DFT results

## PbInBr<sub>3</sub> in R3c
DFT-r2SCAN results
average volume per atom: 38.6 Å3/atom